- Hg3S2Se (#156): BLYP (remark: doubtful: it includes the strain energy of another functional's geometry) E_form -0.4 eV atom⁻¹
- SnSSe (#156), P3m1 order with 20% unlike pairs: PET-OMat-S+D3(BJ) (machine-learned potential) E_form -0.5 eV atom⁻¹
- LiNi6Al6 (#191): DFT-PBE E_form -0.5 eV atom⁻¹
- NaDyPd6O8 (#200): DFT-PBEsol E_form -1.2 eV atom⁻¹
- CsLaSn2O6 (#121): RPBE (remark: doubtful: it includes the strain energy of another functional's geometry) E_form -1.7 eV atom⁻¹
- SbAlNAs (#156): PET-OMat-S (machine-learned potential) E_form 0.0 eV atom⁻¹
- TaSiC2 (P63mc): DFT-PBEsol E_form 0.1 eV atom⁻¹
- InGa2As3 (#44): PET-OMat-S (machine-learned potential) E_form -0.3 eV atom⁻¹
- rutile HfO2 (P42/mnm): DFT (r2SCAN) E_form -3.8 eV atom⁻¹; vs experiment: HfO2 (monoclinic, P21/c): formation enthalpy = -1140 kJ/mol, or -3.93 eV/atom (298 K)
- Cu2TaNbS6 (Pmc21): MACE-MPA-0 (machine-learned potential) E_form -0.7 eV atom⁻¹
- Zn3SSeTe (P3m1): PW91 (remark: doubtful: it includes the strain energy of another functional's geometry) E_form -0.6 eV atom⁻¹
- PdSi (Pm-3m): DFT-PBE E_form -0.3 eV atom⁻¹; vs experiment: PdSi (Pnma): formation enthalpy = -54 kJ/mol
- Al4PAsSb2 (#156): PET-MAD-S 1.6 (machine-learned potential) E_form -0.4 eV atom⁻¹
- ordered SnSe0.5Te0.5, 2D form: r²SCAN+rVV10 (remark: doubtful: it includes the strain energy of another functional's geometry) E_form -0.2 eV atom⁻¹
- Ti2NbVS8 (#47): DFT-PBE E_form -1.0 eV atom⁻¹
- CaFeOS (#36): MS2 (remark: doubtful: it includes the strain energy of another functional's geometry) E_form -1.8 eV atom⁻¹